At the r²SCAN+rVV10 level, ordered CsIn0.5Ga0.5S2 (Fddd) shows a number of electrons in occupied 5p states per Cs atom of 6.0, a band center ε_5p − E_VBM of occupied Cs states of -7.61 eV, a number of electrons in occupied 5s states per In atom of 0.9, a band center ε_5s − E_VBM of occupied In states of -5.74 eV, a number of electrons in occupied 5p states per In atom of 1.6 and a number of electrons in occupied 4s states per Ga atom of 0.9.
At the r2SCAN level, Tl3PbCd2F9 (P-3m1) shows a number of electrons in occupied 6s states per Tl atom of 1.9, a band center ε_6s − E_VBM of occupied Tl states of -3.06 eV, a number of electrons in occupied 6p states per Tl atom of 0.4, a band center ε_6p − E_VBM of occupied Tl states of -3.30 eV, a number of electrons in occupied 6s states per Pb atom of 1.9 and a band center ε_6s − E_VBM of occupied Pb states of -4.48 eV.
According to r2SCAN, Y5In3 (Cmmm) has a number of electrons in occupied 4d states per Y atom of 2.0, a normalized first moment of the occupied Y 4d projected density of states about EF of -1.38 eV, a number of electrons in occupied 5s states per In atom of 1.2, a normalized first moment of the occupied In 5s projected density of states about EF of -5.59 eV, a number of electrons in occupied 5p states per In atom of 2.5 and a normalized first moment of the occupied In 5p projected density of states about EF of -1.62 eV.
At the r²SCAN+rVV10 level, C6H5N3O (P21/c) shows a number of electrons in occupied 2p states per C atom of 2.5, a band center ε_2p − E_VBM of occupied C states of -5.37 eV, a number of electrons in occupied 1s states per H atom of 0.6, a band center ε_1s − E_VBM of occupied H states of -7.16 eV, a number of electrons in occupied 2p states per O atom of 4.7 and a band center ε_2p − E_VBM of occupied O states of -3.53 eV.
At the r2SCAN level, AgAuF3 (P21/c) shows a number of electrons in occupied 4d states per Ag atom of 9.9, a band center ε_4d − E_VBM of occupied Ag states of -0.70 eV, a number of electrons in occupied 5d states per Au atom of 9.1, a band center ε_5d − E_VBM of occupied Au states of -3.50 eV, a number of electrons in occupied 2p states per F atom of 5.6 and a band center ε_2p − E_VBM of occupied F states of -3.92 eV.
At the r2SCAN level, Lu3O4Br (Cmcm) shows a number of electrons in occupied 5d states per Lu atom of 1.2, a band center ε_5d − E_VBM of occupied Lu states of -2.34 eV, a number of electrons in occupied 4f states per Lu atom of 14, a band center ε_4f − E_VBM of occupied Lu states of -1.63 eV, a number of electrons in occupied 2p states per O atom of 4.9 and a band center ε_2p − E_VBM of occupied O states of -1.81 eV.
At the r²SCAN+rVV10 level, C18H12Cl2MnN6 (P-1) shows a number of electrons in occupied 1s states per H atom of 0.6, a band center ε_1s − E_VBM of occupied H states of -6.69 eV, a number of electrons in occupied 3p states per Cl atom of 5.7 and a band center ε_3p − E_VBM of occupied Cl states of -2.45 eV.
According to r2SCAN, Ba3RhZn2 (Pnma) has a number of electrons in occupied 5p states per Ba atom of 6.0, a normalized first moment of the occupied Ba 5p projected density of states about EF of -14.31 eV, a number of electrons in occupied 4d states per Rh atom of 9.0, a normalized first moment of the occupied Rh 4d projected density of states about EF of -1.98 eV, a number of electrons in occupied 3d states per Zn atom of 10 and a normalized first moment of the occupied Zn 3d projected density of states about EF of -7.36 eV.
At the r2SCAN level, NbMoIrPt (Pmmm) shows a number of electrons in occupied 5d states per Pt atom of 8.7 and a normalized first moment of the occupied Pt 5d projected density of states about EF of -4.35 eV.
According to r²SCAN+U+rVV10, SrMn3I8 (R-3m) has a number of electrons in occupied 3d states per Mn atom of 5.3, a band center ε_3d − E_VBM of occupied Mn states of -3.77 eV, a number of electrons in occupied 5p states per I atom of 5.6 and a band center ε_5p − E_VBM of occupied I states of -1.59 eV.
At the r²SCAN+rVV10 level, C3H3O3N3 (C2/c) shows a number of electrons in occupied 2p states per C atom of 1.8, a band center ε_2p − E_VBM of occupied C states of -6.43 eV, a number of electrons in occupied 1s states per H atom of 0.5, a band center ε_1s − E_VBM of occupied H states of -7.54 eV, a number of electrons in occupied 2p states per O atom of 4.7 and a band center ε_2p − E_VBM of occupied O states of -2.44 eV.
According to r2SCAN, Pb3UO6 (Pnma) has a number of electrons in occupied 5f states per U atom of 2.5, a band center ε_5f − E_VBM of occupied U states of -2.13 eV, a number of electrons in occupied 2p states per O atom of 4.7 and a band center ε_2p − E_VBM of occupied O states of -2.48 eV.
At the r²SCAN+rVV10 level, C4H12Cl2PdS2 (P21/c) shows a number of electrons in occupied 4d states per Pd atom of 8.9, a band center ε_4d − E_VBM of occupied Pd states of -1.68 eV, a number of electrons in occupied 2p states per C atom of 3.4, a number of electrons in occupied 1s states per H atom of 0.6, a band center ε_1s − E_VBM of occupied H states of -5.18 eV and a number of electrons in occupied 3p states per S atom of 4.0.
At the r2SCAN level, Mg5RuZn6 (Cmmm) shows a number of electrons in occupied 4d states per Ru atom of 8.1, a normalized first moment of the occupied Ru 4d projected density of states about EF of -1.87 eV, a number of electrons in occupied 3d states per Zn atom of 10 and a normalized first moment of the occupied Zn 3d projected density of states about EF of -7.66 eV.
At the r2SCAN level, MgAg4Zn2 (I4/mmm) shows a number of electrons in occupied 4d states per Ag atom of 9.9, a normalized first moment of the occupied Ag 4d projected density of states about EF of -5.23 eV, a number of electrons in occupied 3d states per Zn atom of 10 and a normalized first moment of the occupied Zn 3d projected density of states about EF of -7.70 eV.
At the r2SCAN level, YInTeO6 (P-31c) shows a number of electrons in occupied 4d states per Y atom of 1.0, a band center ε_4d − E_VBM of occupied Y states of -2.65 eV, a number of electrons in occupied 5s states per In atom of 0.5, a band center ε_5s − E_VBM of occupied In states of -4.65 eV, a number of electrons in occupied 5p states per In atom of 0.7 and a band center ε_5p − E_VBM of occupied In states of -2.99 eV.